| Crystal | Space group | Case | Theory | Isomer shift (IS) at the Sb site relative to InSb [mm/s] | Antimony nuclear quadrupole coupling e²Qq [mm/s] | zz component of the Sb electric-field-gradient tensor in its principal axis system [×10²¹ V/m²] | η$_{Q}$(Sb) |
|---|---|---|---|---|---|---|---|
| Li$_{2}$InSbI$_{6}$ | R$\bar{3}$, rhombohedral | 121Sb Mössbauer resonance | r2SCAN+rVV10 | -8.37 | -0.46 | 1.05 | 0.00 |
| monoclinic NaK$_{2}$SbCl$_{6}$ | P2$_{1}$/c | 121Sb Mössbauer spectrum | r2SCAN+rVV10 | -10.90 | 0.40 | -0.91 | 0.94 |
| Pt$_{2}$SbS$_{4}$ | I4$_{1}$/a, tetragonal | 121Sb Mössbauer resonance | r2SCAN | -6.07 | -5.71 | 13.0 | 0.00 |
| Ti$_{2}$Pd$_{8}$Sb | C2/m, monoclinic | 121Sb Mössbauer resonance | r2SCAN | 0.93 | 4.23 | -9.65 | 0.73 |
| Ca$_{2}$YSbO$_{6}$ | R3, rhombohedral | 121Sb Mössbauer resonance | r2SCAN | 8.29 | -0.31 | 0.71 | 0.00 |
| LiCeSbO | P4/nmm, tetragonal | 121Sb Mössbauer resonance | r2SCAN | 0.48 | 8.29 | -18.9 | 0.95 |
| Ti$_{12}$Zn$_{3}$Sb | Pmmm, orthorhombic | 121Sb Mössbauer resonance | r2SCAN | 2.77 | -0.97 | 2.20 | 0.05 |
| Fe$_{2}$Sb | P4/nmm, tetragonal | 121Sb Mössbauer resonance | r2SCAN | 0.81 | 3.04 | -6.94 | 0.00 |